Calculated properties

Q: What does r2SCAN-D4//ωB97X-D3(BJ) give for the gas-phase electron-impact dissociative ionization e + ZrClI → ZrCl⁺ + I + 2e (remark: not checked against measurements)?
A: The thermochemical threshold energy at 0 K is 10.49 eV.

Task: estimate the B2GP-PLYP-D3(BJ)//ωB97X-D3(BJ) result for the reaction Pt(CO)2(PF3)(g) + e⁻ → Pt(CO)2⁻(g) + PF3(g) (remark: not checked against measurements).
Answer: thermochemical threshold energy at 0 K 0.21 eV